DFT results

compound  symmetry  system  functional  remark  result
Cs2PbS3  Cmcm  -  PBE  doubtful  harmonic mean of the directional hole effective masses 0.812 m_e
Mo2Se3Te  Imm2  under biaxial strain of +3% in the (010) plane, other dimensions fixed  r²SCAN+rVV10  -  harmonic mean of the directional hole effective masses 0.902 m_e
rutile-type magnesium fluoride  -  uniaxial strain ε = -0.8% along [110]  PBEsol+D3  -  harmonic mean of the directional hole effective masses 2.900 m_e; total energy per atom referenced to zero strain 0.575 meV per atom; uniaxial stress (tension positive) -1.631 GPa
WMoSSe3  Cm  -2.4% (100) biaxial strain  PBE+D3(BJ)  doubtful  harmonic mean of the directional hole effective masses 1.033 m_e
Cs2Ga2SO3  R-3m  -  WC  doubtful  harmonic mean of the directional hole effective masses 2.268 m_e
Ba3Pb2  P43212  -  PBE+D3(BJ)  doubtful: the gap is so narrow that the bands may be inverted  harmonic mean of the directional hole effective masses 0.706 m_e
Al2TaNbO8  Pnc2  -0.75% (100) biaxial strain  r2SCAN  doubtful  harmonic mean of the directional hole effective masses 1.500 m_e
W3MoSe4Te4  Pmm2  -  r2SCAN  -  harmonic mean of the directional hole effective masses 1.114 m_e